Calculated properties

| compound | space group | case | method | result |
|---|---|---|---|---|
| Rb2 Se2 Te1 | Cmc2₁, #36 | (110) facet, 6.3-Å-thick slab | GGA-PBEsol | electron affinity (EA) 2.55 eV |
| Pb4 S3 Se1 | P2₁/m, #11 | (001) facet, 11.9-Å-thick slab | LDA | valence band maximum below the vacuum level 4.75 eV |